Simulation summary

When LaOF(101)/WS2(0001) is calculated with r2SCAN+rVV10 with HSE06 band edges, the VBO (LaOF relative to WS2) is -1.10 eV and the CBO (LaOF relative to WS2) is 3.79 eV.
When Au(111) grown on B6P(0001) is calculated with r2SCAN+rVV10 (remark: this method failed a lab check: work of separation), the work of separation is 3.23 J/m^2.